First-principles data

We ran DFT-PBEsol on the (110) face of Ga2 Mg1 (I4/mmm) (t_film = 6.4 Å) and found that its surface energy γ is 0.65 J m⁻².

We ran r2SCAN+rVV10 on the (112̄0) face of Mg2 Rh1 Si1 (P6₃/mmc) (t_film = 10.4 Å) and found that its surface energy γ is 1.56 J m⁻².

We ran DFT-r2SCAN on the (001) face of Pd4 Te1 (P4̄2₁c) (t_film = 5.7 Å) and found that its surface energy γ is 1.19 J m⁻².

We ran DFT-HSE06 on the (001) face of Au3 Pd1 Sn6 (P2₁/c) (t_film = 4.8 Å) (remark: doubtful: it includes the strain energy of another functional's geometry) and found that its surface energy γ is 0.49 J m⁻².

When the (0001) face of Au2 Sb1 (P6₃/mmc) (t_film = 8.6 Å) is calculated with PET-OMat-S (machine-learned potential), the surface energy γ is 0.94 J m⁻².

We ran r2SCAN+SOC on the (010) face of orthorhombic-I hafnium(IV) oxide (Pbca) (t_film = 15.0 Å) (remark: doubtful: it includes the strain energy of another functional's geometry) and found that its surface energy γ is 2.06 J m⁻².

We ran HSEsol on the (100) face of Al2 La1 Ni1 Rh1 (P4/nmm) (t_film = 8.5 Å) (remark: doubtful: it includes the strain energy of another functional's geometry) and found that its surface energy γ is 1.62 J m⁻².

When the (11-20) surface of Mg2CdZnTe4 (R3m) (4.5 Å film) is calculated with DFT-PBEsol, the surface energy γ is 0.27 J m⁻².

When the (100) face of β-TaNO (P2₁/c) (t_film = 14.7 Å) is calculated with DFT-r2SCAN, the surface energy γ is 1.53 J m⁻².

When the (101̄0) face of Al3 Co1 Ru2 (P3̄m1) (t_film = 10.8 Å) is calculated with DFT-PBEsol, the surface energy γ is 2.95 J m⁻².

When the (010) face of Ta5 W1 (Cmmm) (t_film = 6.9 Å) is calculated with PET-OMAD-S (machine-learned potential), the surface energy γ is 2.55 J m⁻².

We ran DFT-r2SCAN on the (112̄0) face of C1 N1 Nb2 (P3m1) (t_film = 4.6 Å) and found that its surface energy γ is 2.81 J m⁻².

We ran HSE12s on the (110) face of In1 Rh5 Ta4 (P4/mmm) (t_film = 4.1 Å) (remark: doubtful: it includes the strain energy of another functional's geometry) and found that its surface energy γ is 2.30 J m⁻².

When the (001) face of Al1 Ga2 O6 Sc1 (C2/c) (t_film = 7.7 Å) is calculated with DFT-PBEsol, the surface energy γ is 1.45 J m⁻².

We ran DFT-PBEsol on the (100) face of Ga1 N1 Ti3 (P4/mbm) (t_film = 14.1 Å) and found that its surface energy γ is 2.32 J m⁻².

We ran DFT-r2SCAN on the (101̄0) face of Ni2 Pt1 Zn3 Zr3 (P6̄2m) (t_film = 18.0 Å) and found that its surface energy γ is 2.19 J m⁻².